Simulation summary

| formula | space group | system | method | remark | result |
|---|---|---|---|---|---|
| MgPt2In | Fm-3m | - | DFT (PBEsol) | - | DOS near E_F (about ±0.2 eV) 0.401 states/eV per atom; average Fermi velocity 8.931 10⁵ m/s |
| FeGa | Cmcm | - | BEEF-vdW | not the ground state | DOS near E_F (about ±0.2 eV) 0.821 states/eV per atom; average Fermi velocity 2.982 10⁵ m/s; DOS spin polarization near E_F -49.82 %; maximum local spin moment 2.141 μB |
| SrCd2Al3 | P6/mmm, no. 191 | - | hybrid DFT (HSE06) | - | DOS near E_F (about ±0.2 eV) 0.418 states/eV per atom |
| BaSrCu2Si2 | P-3m1 | - | N12 | - | DOS near E_F (about ±0.2 eV) 0.700 states/eV per atom |
| Ni3Sn | I4/mmm, no. 139 | -2% biaxial strain in the (110) plane | WC | - | DOS near E_F (about ±0.2 eV) 0.640 states/eV per atom; average Fermi velocity 4.083 10⁵ m/s |
| B2 TiRu | Pm-3m | -1.5% uniaxial strain along [111] | DFT (r2SCAN) | - | DOS near E_F (about ±0.2 eV) 0.225 states/eV per atom; average Fermi velocity 7.512 10⁵ m/s; strain energy 2.628 meV atom⁻¹; applied uniaxial stress (σ > 0 for tension) -3.821 GPa |
| Hf2CrN3 | Immm, no. 71 | - | OFR2 | - | DOS near E_F (about ±0.2 eV) 0.269 states/eV per atom; DOS spin polarization near E_F -22.12 %; maximum local spin moment 2.662 μB |
| niobium diselenide | P42/mnm, no. 136 | at 2.5 GPa | OFR2 | - | DOS near E_F (about ±0.2 eV) 0.602 states/eV per atom |
| ZrAgCd2 | P4/mmm, no. 123 | on the lattice of ZrAgIn2 | hybrid DFT (HSE06) | - | DOS near E_F (about ±0.2 eV) 0.835 states/eV per atom; average Fermi velocity 3.960 10⁵ m/s |
| WMoN | C2/m, no. 12 | - | r²SCAN+SOC | - | DOS near E_F (about ±0.2 eV) 0.514 states/eV per atom |
| Ti2SnS5Se | P3m1, no. 156 | - | r²SCAN+SOC | - | DOS near E_F (about ±0.2 eV) 0.106 states/eV per atom |
| Hf2ZrRuN4 | P-6m2, no. 187 | - | DFT (PBEsol) | - | DOS near E_F (about ±0.2 eV) 0.561 states/eV per atom |
| CoCu7 | Fm-3m, no. 225 | - | BLYP | not the ground state | DOS near E_F (about ±0.2 eV) 0.631 states/eV per atom; DOS spin polarization near E_F -48.61 %; maximum local spin moment 1.017 μB |
| Ag3CuIn2 | Pm, no. 6 | - | DFT (PBEsol) | - | DOS near E_F (about ±0.2 eV) 0.265 states/eV per atom; G_VRH 33.11 GPa; VRH Young's modulus 89.51 GPa; VRH Poisson's ratio 0.352; aggregate compressional wave velocity V_P 3.841 km/s; transverse elastic wave velocity in the polycrystal 1.838 km/s |
| ordered ZrAl0.5In0.5 | Pmmm, no. 47 | - | DFT (LDA) | - | DOS near E_F (about ±0.2 eV) 0.725 states/eV per atom; average Fermi velocity 4.063 10⁵ m/s |
| Mo5NbRh2 | P-4m2, no. 115 | - | hybrid DFT (HSE06) | - | DOS near E_F (about ±0.2 eV) 0.943 states/eV per atom |
| CaMg2Ag2 | I4/mmm, no. 139 | +2% biaxial strain in the (100) plane, other dimensions held | hybrid DFT (HSE06) | - | DOS near E_F (about ±0.2 eV) 0.408 states/eV per atom; strain energy 4.902 meV atom⁻¹; average of the two in-plane principal stresses (tension taken as positive) 1.563 GPa |
| zinc-blende cobalt mononitride | - | at 6 GPa | rSCAN | - | DOS near E_F (about ±0.2 eV) 0.700 states/eV per atom; average Fermi velocity 5.092 10⁵ m/s |
| HfNb2Pt | P42/mmc | on the lattice of TiNb2Pt | hybrid DFT (HSE06) | - | DOS near E_F (about ±0.2 eV) 0.440 states/eV per atom |
| Pb3SiGe4 | Amm2 | on the lattice of Sn3SiGe4 | DFT (r2SCAN) | - | DOS near E_F (about ±0.2 eV) 0.112 states/eV per atom |
| ScNb2B4 | Immm, no. 71 | - | DFT (r2SCAN) | - | DOS near E_F (about ±0.2 eV) 0.216 states/eV per atom |
| Ag4AuSn | C2, no. 5 | - | DFT (r2SCAN) | - | DOS near E_F (about ±0.2 eV) 0.242 states/eV per atom |
| LaAu4Ag2 | I4/mmm, no. 139 | - | HSE12s | - | DOS near E_F (about ±0.2 eV) 0.436 states/eV per atom |
| YAu2Si2 | I4/mmm, no. 139 | - | optB88-vdW | - | DOS near E_F (about ±0.2 eV) 0.240 states/eV per atom |